AlAs:Ge (F-43m, N_Ge = 3.4×10²⁰ cm⁻³, 1.56% of Al sites), periodic dopants in charge state q = 0, undoped lattice parameters from r2SCAN, w/o SOC by TASK on r2SCAN geometries (remark: not checked against measurements) → Ge character of the CBM 2.4 %, spin splitting at the bottom of the conduction band (E<sub>minority</sub> − E<sub>majority</sub>) 0.017 eV